First-principles data

Within DFT (PBE), neutral V_Si (6-fold site) in Ge3 N8 Si3 (R-3m, #166) (supercell size: 28 atoms, reference: pure elements) is found to have a formation energy of 9.0 eV.
Within PBE+D3, a neutral O interstitial in CdZnS2 (P-4m2) (32-atom cell, from the pure elements) (remark: doubtful: it includes the strain energy of another functional's geometry) is found to have a formation energy of 0.3 eV.
A neutral Cu vacancy in NiCu2 (Immm) (27-atom cell, Cu-rich) was studied in SevenNet-0 (machine-learned potential), where its formation energy equals 1.0 eV.
Within MS2, neutral V_Sb (next to 1 Ga and 3 In) in As1 Ga1 In1 Sb1 (Pm, #6) (supercell size: 32 atoms, reference: pure elements) (remark: doubtful: it includes the strain energy of another functional's geometry) is found to have a formation energy of 1.9 eV.
Within PBEsol+D3(BJ), neutral Al_Cu (site 1 of 3) in eta2-AlCu (C2/m, #12) (30-atom cell, Al-rich growth conditions) (remark: doubtful: it includes the strain energy of another functional's geometry) is found to have a formation energy of 0.3 eV.
Neutral In_Ta in wolframite-type InTaO4 (supercell size: 24 atoms, reference: pure elements) was studied in DFT (PBEsol), where its formation energy equals 9.2 eV.
Neutral V_Mg in Mg1 O5 Zn4 (R-3m, #166) (supercell size: 40 atoms, reference: pure elements) was studied in AM05 (remark: doubtful: it includes the strain energy of another functional's geometry), where its formation energy equals 7.4 eV.
Neutral Mo_V in Mo3 N4 V1 (P-3m1, #164) (supercell size: 32 atoms, reference: pure elements) was studied in RPBE (remark: doubtful: it includes the strain energy of another functional's geometry), where its formation energy equals 1.7 eV.
Within PET-OMat-S (machine-learned potential), neutral S_Mo in Mo1 Nb1 S4 (P-3m1, #164) (supercell size: 36 atoms, reference: pure elements) (remark: doubtful: it includes the strain energy of another functional's geometry) is found to have a formation energy of 6.2 eV.
Within optB88-vdW, a neutral Al-on-Ti antisite in TiV3Al2C2 (P3m1) (32-atom cell, from the pure elements) (remark: doubtful: it includes the strain energy of another functional's geometry) is found to have a formation energy of 1.6 eV.
Within PET-OMat-S (machine-learned potential), neutral N_i in Ge1 N8 Si5 (I-4, #82) (supercell size: 28 atoms, reference: pure elements) is found to have a formation energy of 4.2 eV.
Neutral V_Si in beta-Si3N4 (28-atom cell, Si-rich growth conditions) was studied in DFT (LDA) (remark: doubtful: it includes the strain energy of another functional's geometry), where its formation energy equals 12.4 eV.
Within LAK, a neutral Zr vacancy in C15 ZrV2 (Fd-3m) (24-atom cell, V-rich) (remark: doubtful: it includes the strain energy of another functional's geometry) is found to have a formation energy of 3.4 eV.
Within PBE+D3(BJ), neutral V_N (site 2 of 3) in Al1 B5 N3 P3 (Cm, #8) (supercell size: 36 atoms, reference: pure elements) is found to have a formation energy of 3.4 eV.
Within DFT (PBEsol), neutral F_i in Ge3 N4 (I-43d, #220) (supercell size: 28 atoms, reference: pure elements) is found to have a formation energy of 1.1 eV.
A neutral Zn vacancy in Mg3Zn2O5 (R-3m) (40-atom cell, from the pure elements) was studied in MACE-MPA-0 (machine-learned potential), where its formation energy equals 2.8 eV.
Within PET-MAD-S 1.6+D3(BJ) (machine-learned potential), a neutral Se vacancy (site 1 of 3) in TiSn2S3Se3 (P3m1) (36-atom cell, from the pure elements) (remark: doubtful: the cells may differ in a second way, such as a distortion that only some of them made, so their differences needn't come from the stated change) is found to have a formation energy of 1.7 eV.
Neutral In_i in As1 In2 P1 (P-4m2, #115) (supercell size: 32 atoms, reference: pure elements) was studied in revPBE (remark: doubtful: it includes the strain energy of another functional's geometry), where its formation energy equals 3.0 eV.
Neutral Si_Ge in Ge1 Si3 Sn2 (P3m1, #156) (supercell size: 24 atoms, reference: pure elements) was studied in DFT (LDA) (remark: doubtful: it includes the strain energy of another functional's geometry), where its formation energy equals 0.2 eV.
Within DFT (LDA), a neutral In-on-Sb antisite (next to 4 Al) in In3GaAl2Sb6 (P3m1) (36-atom cell, from the pure elements) (remark: doubtful: it includes the strain energy of another functional's geometry) is found to have a formation energy of 1.8 eV.
Neutral V_P (site 3 of 3) in As1 Nb3 P3 Ta1 (Cm, #8) (supercell size: 24 atoms, reference: pure elements) was studied in r2SCAN+SOC (remark: doubtful: it includes the strain energy of another functional's geometry), where its formation energy equals 4.5 eV.
Within MACE-MPA-0 (machine-learned potential), neutral V_Ga in CuAu-I ordered InGaAs2 (supercell size: 32 atoms, reference: pure elements) is found to have a formation energy of 2.0 eV.
Within LAK, a neutral Se vacancy (next to 2 Bi and 4 Sb) in BiSb3Se3Te3 (P1) (30-atom cell, from the pure elements) (remark: doubtful: it includes the strain energy of another functional's geometry) is found to have a formation energy of 1.3 eV.
Neutral Nb_Pt in Nb2 Pt1 Ru1 (P4/mmm, #123) (supercell size: 32 atoms, reference: pure elements) was studied in DFT (r2SCAN), where its formation energy equals 1.0 eV.
Within MACE-MPA-0 (machine-learned potential), neutral Sb_As in As1 Ga3 Sb2 (Cm, #8) (supercell size: 30 atoms, reference: pure elements) is found to have a formation energy of 0.3 eV.
A neutral W-on-Ta antisite in a sheet of TaWS4 (36-atom cell, from the pure elements) was studied in PET-OMat-S (machine-learned potential), where its formation energy equals 0.6 eV.
Within PET-OMAD-S (machine-learned potential), a neutral Si vacancy (site 2 of 4) in ZrTiSi4 (Amm2) (30-atom cell, from the pure elements) is found to have a formation energy of 1.2 eV.
A neutral Au vacancy in hcp Au (P63/mmc) (36-atom cell, from the pure elements) was studied in PET-OMat-S (machine-learned potential), where its formation energy equals 0.3 eV. Experimentally, Au (fcc, Fm-3m) has a vacancy formation energy of 0.95 eV.
Within MACE-MPA-0 (machine-learned potential), a neutral Na interstitial in KNa4Cl5 (C2/m) (30-atom cell, from the pure elements) is found to have a formation energy of 0.7 eV.
Neutral V_As in As1 Ga1 (32-atom cell, Ga-rich growth conditions) was studied in DFT (PBE) (remark: doubtful: it includes the strain energy of another functional's geometry), where its formation energy equals 2.3 eV.
A neutral W vacancy in W2B (I4/mcm) (under -2% of biaxial strain in the (001) plane, 24-atom cell, B-rich) was studied in DFT (PBE), where its formation energy equals 2.0 eV.
Within DFT (PBEsol), a neutral Nb vacancy in HfTaNbC3 (Imm2) (30-atom cell, from the pure elements) is found to have a formation energy of 5.7 eV.